When trigonal Mo<sub>2</sub>Ge (P-3m1) is calculated with HSE06 hybrid DFT, the volume is 15.1 Å³ per atom.
When tetragonal ordered K<sub>0.5</sub>Rb<sub>1.5</sub>PtH<sub>2</sub> (P-4m2) (-0.8% uniaxial strain parallel to [100]) is calculated with HSE06 hybrid DFT, the calculated minimum vertical band gap is 2.846 eV.
When triclinic MgBiSbF<sub>12</sub> (P1) ((001) in-plane biaxial strain of +1.5%) is calculated with r2SCAN+D3(BJ), the longest center-to-vertex distance in the F coordination polyhedron is 2.070 Å and the strain perpendicular to the (001) plane is -1.009 %.
We ran DFT (PBEsol) on rhombohedral CsSbS<sub>2</sub> (R3m) (remark: without LO-TO splitting) and found that its highest phonon wavenumber at q = 0 (without LO–TO splitting) is 250 cm⁻¹.